Crystal & System & Theory & Remark & Impurity scattering potential for electrons (rms matrix element times cell volume) at q = 0.73 Å⁻¹ and 1.51 eV from the conduction band edge [eV Å³] \\
\hline
InGaZnO4 (space group R3m) doped with 1.4×10²¹ cm⁻³ W on 11.1% of the In sites & crystal with Ga and Zn in separate layers, periodic array of neutral dopants, at the undoped r2SCAN lattice, site symmetry m, no spin-orbit coupling & HSE06 on r²SCAN geometries & not checked against measurements; dopant states pin the Fermi level, so the carrier count is an estimate & 56 \\